{"compound": "SrCr7O12", "space_group": "Im-3, #204", "method": "DFT (PBEsol)", "ΔHf [eV per atom]": -2.0}
{"compound": "MoMn3Se4", "space_group": "P-43m, #215", "method": "r2SCAN meta-GGA", "remark": "doubtful", "ΔHf [eV per atom]": -0.7}
{"compound": "SrAuSe2", "space_group": "C2/m, #12", "method": "HSE06 hybrid DFT", "ΔHf [eV per atom]": -1.1}
{"compound": "CoNb2Si2", "space_group": "C2/m, #12", "method": "optB88-vdW", "remark": "doubtful: it includes the strain energy of another functional's geometry", "ΔHf [eV per atom]": -0.6}
{"compound": "MgZrPdHg", "space_group": "F-43m, #216", "method": "PET-OMat-S (machine-learned potential)", "ΔHf [eV per atom]": -0.4}
{"compound": "Ti2FeN", "space_group": "R-3m, #166", "method": "DFT-LDA", "ΔHf [eV per atom]": -1.3}
{"compound": "TaW5Re", "space_group": "Fmm2", "method": "MACE-MPA-0 (machine-learned potential)", "ΔHf [eV per atom]": 0.0}
{"compound": "Ta5VPt2", "space_group": "P-4m2", "method": "MACE-MPA-0 (machine-learned potential)", "ΔHf [eV per atom]": -0.4}
{"compound": "InBSb2", "space_group": "P3m1", "method": "PET-OMat-S (machine-learned potential)", "ΔHf [eV per atom]": 0.3}
{"compound": "Zr2GePTe2", "space_group": "P-4m2, #115", "method": "MS-PBEl", "remark": "doubtful: it includes the strain energy of another functional's geometry", "ΔHf [eV per atom]": -0.9}
{"compound": "CoNi3", "space_group": "I4/mmm, #139", "method": "PET-OMat-S (machine-learned potential)", "ΔHf [eV per atom]": 0.0}
{"compound": "Mg4ZnCdO6", "space_group": "C2, #5", "method": "MACE-MPA-0 (machine-learned potential)", "ΔHf [eV per atom]": -2.3}
{"compound": "Ge6PbTe8", "space_group": "R-3, #148", "method": "r²SCAN+rVV10", "ΔHf [eV per atom]": 0.0}
{"compound": "Ni8CuAu3", "space_group": "P-6m2, #187", "method": "DFT (PBEsol)", "ΔHf [eV per atom]": 0.2}
{"compound": "La2NiCu", "space_group": "Fm-3m, #225", "method": "vdW-DF2", "remark": "doubtful: it includes the strain energy of another functional's geometry", "ΔHf [eV per atom]": -0.2}
{"compound": "Pt5Ni7", "space_group": "P2, #3", "method": "MACE-MPA-0 (machine-learned potential)", "ΔHf [eV per atom]": -0.1}
{"compound": "IrAsTe", "space_group": "Pmn21, #31", "method": "DFT (PBEsol)", "ΔHf [eV per atom]": -0.4}
{"compound": "α-magnesium diphosphate", "method": "DFT (PBEsol)", "ΔHf [eV per atom]": -2.6}
{"compound": "Al3S4", "space_group": "Fd-3m", "method": "MACE-MPA-0 (machine-learned potential)", "ΔHf [eV per atom]": -0.9}
{"compound": "Li4CuBr5", "space_group": "R3m, #160", "method": "PET-MAD-S 1.6 (machine-learned potential)", "ΔHf [eV per atom]": -1.6}
{"compound": "CoAsO4", "space_group": "Pnc2, #30", "method": "DFT (PBEsol)", "remark": "doubtful: it includes the strain energy of another functional's geometry", "ΔHf [eV per atom]": -1.1}
{"compound": "Hf3Ta2WN6", "space_group": "P3m1, #156", "method": "RPA@r²SCAN", "remark": "doubtful: it includes the strain energy of another functional's geometry", "ΔHf [eV per atom]": -1.2}
{"compound": "Sr2IrGe", "space_group": "R3m", "method": "TM", "ΔHf [eV per atom]": -0.4}
{"compound": "Cu2Al2SeTe3", "space_group": "C2, #5", "method": "MS2", "remark": "doubtful: it includes the strain energy of another functional's geometry", "ΔHf [eV per atom]": -0.4}
{"compound": "AgHgCdSiS4", "space_group": "I-4", "method": "DFT (PBEsol)", "ΔHf [eV per atom]": -0.3}
{"compound": "Al2Ru", "space_group": "P4/mmm", "method": "WC", "remark": "doubtful: it includes the strain energy of another functional's geometry", "ΔHf [eV per atom]": -0.5}
{"compound": "Nb3Mo2WC2N4", "space_group": "Cm, #8", "method": "r²SCAN+rVV10", "ΔHf [eV per atom]": -0.6}
{"compound": "YInN2", "space_group": "C2/m, #12", "method": "WC", "remark": "doubtful: it includes the strain energy of another functional's geometry", "ΔHf [eV per atom]": -1.1}
{"compound": "Sn3Si3C4Ge2", "space_group": "Cm, #8", "method": "MACE-MPA-0 (machine-learned potential)", "ΔHf [eV per atom]": 0.4}
{"compound": "dinickel phosphide", "space_group": "I4/mcm, #140", "method": "MACE-MPA-0 (machine-learned potential)", "ΔHf [eV per atom]": -0.3, "observed": "Ni2P (hexagonal, P-62m): formation enthalpy = -184.9 kJ/mol (298 K)"}
{"compound": "Pt4AuNi5", "space_group": "P4/mmm, #123", "method": "DFT-LDA", "remark": "doubtful", "ΔHf [eV per atom]": 0.0}
{"compound": "In2Al2PSb3", "space_group": "P4mm, #99", "method": "HSE06 hybrid DFT", "remark": "doubtful: it includes the strain energy of another functional's geometry", "ΔHf [eV per atom]": 0.0}